DFT results

Calculations on Zr2Mo3Al (space group R-3m) with BEEF-vdW yield an electronic DOS in a window of about ±0.2 eV centered on the Fermi energy of 0.939 states/eV per atom.
Calculations on Ba₃LaN₄ (space group I4/mmm, No. 139) with OFR2 yield an electronic DOS in a window of about ±0.2 eV centered on the Fermi energy of 0.408 states/eV per atom.